rock-salt silicon carbide in Fm3̄m, cubic (+2% (001) biaxial strain) was studied in PBE, where its DOS within ~0.2 eV of E_F equals 0.152 states/eV per atom, its mean Fermi velocity ⟨v_F⟩ equals 5.050 10⁵ m/s, its energy relative to the unstrained structure equals 8.003 meV/atom and its mean in-plane stress (negative in compression) equals 7.658 GPa. monoclinic Fe-Co-Pt compound Fe₃Co₂Pt in P2/m, monoclinic (+0.75% (001) biaxial strain) was studied in PBE, where its DOS within ~0.2 eV of E_F equals 0.744 states/eV per atom, its near-E_F spin polarization equals -54.59 %, its max. atomic spin moment m_s equals 2.761 μB, its energy relative to the unstrained structure equals 1.325 meV/atom and its mean in-plane stress (negative in compression) equals 2.442 GPa. cubic lead germanide PbGe in F4̄3m, cubic (keeping the SnGe lattice) was studied in LDA+SOC, where its DOS within ~0.2 eV of E_F equals 0.136 states/eV per atom. Within r²SCAN, orthorhombic tin germanide SnGe in Imm2, orthorhombic (+2% [010] uniaxial strain) is found to have a DOS within ~0.2 eV of E_F of 0.060 states/eV per atom, an energy relative to the unstrained structure of 2.873 meV/atom and a σ (uniaxial, tension positive) of 1.654 GPa. hexagonal tungsten titanium oxide WTiO₄ in P6̄m2, hexagonal (keeping the WMoO₄ lattice) was studied in r²SCAN+D3(BJ)-ATM (remark: doubtful), where its DOS within ~0.2 eV of E_F equals 0.137 states/eV per atom. cubic calcium barium oxide Ca₃BaO in Pm3̄m, cubic was studied in PBE+D3, where its DOS within ~0.2 eV of E_F equals 0.647 states/eV per atom, its elastic stiffness c11 equals 22.52 GPa, its elastic stiffness c12 equals 25.31 GPa and its elastic stiffness c44 equals 20.88 GPa. MoReSe4 in P-6m2 was studied in PBE, where its DOS within ~0.2 eV of E_F equals 0.545 states/eV per atom. orthorhombic Pt-Ag compound PtAg₃ in Cmmm, orthorhombic was studied in PBE, where its DOS within ~0.2 eV of E_F equals 0.308 states/eV per atom and its mean Fermi velocity ⟨v_F⟩ equals 8.199 10⁵ m/s. rhombohedral antimony (+0.5% [112̄0] uniaxial strain) was studied in MS2 (remark: doubtful), where its DOS within ~0.2 eV of E_F equals 0.111 states/eV per atom. Within PBE, monoclinic VTaGe₂Si₂ in C2, monoclinic is found to have a DOS within ~0.2 eV of E_F of 0.480 states/eV per atom. Within RPBE+D3, rhombohedral InBSb₂ in R3m, rhombohedral is found to have a DOS within ~0.2 eV of E_F of 0.201 states/eV per atom and a mean Fermi velocity ⟨v_F⟩ of 4.408 10⁵ m/s. rhombohedral titanium chromium carbide TiCrC₂ in R3̄m, rhombohedral was studied in AM05, where its DOS within ~0.2 eV of E_F equals 0.467 states/eV per atom and its mean Fermi velocity ⟨v_F⟩ equals 2.940 10⁵ m/s. Within PBE, cubic TiN (titanium nitride) in Fm3̄m, cubic (keeping the ZrN lattice) is found to have a DOS within ~0.2 eV of E_F of 0.570 states/eV per atom and a mean Fermi velocity ⟨v_F⟩ of 5.584 10⁵ m/s. Within LDA, orthorhombic W-Mo-Al compound WMo₂Al in Ama2, orthorhombic (-1.2% [001] uniaxial strain) is found to have a DOS within ~0.2 eV of E_F of 0.440 states/eV per atom. Within rev-vdW-DF2, tetragonal zinc copper sulfide ZnCu₃S₄ in P4mm, tetragonal (keeping the CdCu₃S₄ lattice) is found to have a DOS within ~0.2 eV of E_F of 0.371 states/eV per atom. rhombohedral zirconium titanium nitride ZrTiN₂ in R3̄m, rhombohedral was studied in PBE, where its DOS within ~0.2 eV of E_F equals 0.389 states/eV per atom and its mean Fermi velocity ⟨v_F⟩ equals 6.765 10⁵ m/s. Within PBE, trigonal titanium tantalum niobium carbide TiTaNbC₃ in P3m1, trigonal is found to have a DOS within ~0.2 eV of E_F of 0.306 states/eV per atom. Within WC, monoclinic WMoP₃Sb in Cm, monoclinic (keeping the WMoP₃As lattice) is found to have a DOS within ~0.2 eV of E_F of 0.180 states/eV per atom. monoclinic vanadium platinum telluride VPtTe₄ in C2/m, monoclinic was studied in PBE+D3(BJ), where its DOS within ~0.2 eV of E_F equals 0.543 states/eV per atom, its near-E_F spin polarization equals 43.16 % and its max. atomic spin moment m_s equals 1.448 μB. RhCu3 in Cmme was studied in PBE, where its DOS within ~0.2 eV of E_F equals 0.709 states/eV per atom. Within PBE+D3(BJ), monoclinic niobium tungsten molybdenum sulfide NbWMoS₆ in Cm, monoclinic (-3% (010) biaxial strain) is found to have a DOS within ~0.2 eV of E_F of 0.332 states/eV per atom, an energy relative to the unstrained structure of 16.52 meV/atom and a mean in-plane stress (negative in compression) of -5.181 GPa. monoclinic Zr-Mn-Au compound ZrMnAu in C2/m, monoclinic was studied in PBEsol, where its DOS within ~0.2 eV of E_F equals 0.806 states/eV per atom, its near-E_F spin polarization equals 3.08 % and its max. atomic spin moment m_s equals 3.083 μB. orthorhombic SiSn in Pmm2, orthorhombic was studied in PBE (remark: doubtful), where its DOS within ~0.2 eV of E_F equals 0.076 states/eV per atom. 1T-VSe2 in P-3m1 was studied in rVV10, where its DOS within ~0.2 eV of E_F equals 0.533 states/eV per atom, its mean Fermi velocity ⟨v_F⟩ equals 2.812 10⁵ m/s, its near-E_F spin polarization equals 7.64 % and its max. atomic spin moment m_s equals 0.790 μB.